First-principles data

According to AMSET without the carriers' screening of phonons (r2SCAN's bands fitted to HSE06's, with spin-orbit coupling), LaPdBi in F-43m (temperature: 300, bands: hse06, carriers: holes, doping: 19) has a thermoelectric power from AMSET for 10¹⁹ holes/cm³ at 300 K of 192 uV/K, a maximum p-type power factor at 300 K from AMSET of 29.7 μW/(cm K²), a maximum p-type power factor along the best axis at 300 K from AMSET of 29.7 μW/(cm K²), a p-type power factor anisotropy at 300 K (AMSET, best-axis peak over worst-axis value at the same doping) of 1.0 and a dimensionless figure of merit at 300 K, optimized over hole concentration, for an assumed phonon thermal conductivity of 0.61.

At the AMSET (r2SCAN's bands fitted to HSE06's, with spin-orbit coupling) level, wurtzite aluminum arsenide (temperature: 300, bands: hse06, carriers: holes, doping: 19) shows a thermoelectric power from AMSET for 10¹⁹ holes/cm³ at 300 K of 261 uV/K, a maximum p-type power factor at 300 K from AMSET of 19.6 μW/(cm K²), a maximum p-type power factor along the best axis at 300 K from AMSET of 20.1 μW/(cm K²), a p-type power factor anisotropy at 300 K (AMSET, best-axis peak over worst-axis value at the same doping) of 1.1 and a dimensionless figure of merit at 300 K, optimized over hole concentration, for an assumed phonon thermal conductivity of 0.34.

According to AMSET (r2SCAN's bands fitted to HSE06's, with spin-orbit coupling), K₃Sb₇O₉S₃ in P6₃ has a thermoelectric power from AMSET for 10¹⁹ holes/cm³ at 300 K of 448 uV/K, a 1/τ_POP (holes, pure crystal, 300 K) of 392.8 per ps and a ratio of POP to total scattering rate for holes in the pristine crystal at T = 300 K of 97 %.

At the AMSET (r2SCAN's bands fitted to HSE06's, with spin-orbit coupling) level, BaB₂Se₆ in Cmce (temperature: 300, bands: hse06, carriers: holes, doping: 19) shows a thermoelectric power from AMSET for 10¹⁹ holes/cm³ at 300 K of 248 uV/K.